Calculated properties

formula & symmetry & theory & calculated Eg [eV] \\
\hline
Lu7 Pd2 Te2 & Imm2, #44 & r2SCAN & 0.00 \\
Ag1 Cu4 Lu1 S4 & P21/c, #14 & HSE06 & 1.77 \\
Au2 Cs3 Cu1 Sb2 & C2/m, #12 & HSE06 & 1.70 \\
barium nitride hydride & R-3m, #166 & r²SCANh & 1.94 \\
Sr2ScNbO6 & Fm-3m & r²SCANh & 4.13 \\
Eu2CrTaO6 & P21/c & PBE & 0.00 \\
Cl2 Rb1 & I4/mmm, #139 & HSE06 & 3.49 \\
Ac1 Br7 Sn2 & P21/m, #11 & HSE06 & 3.39 \\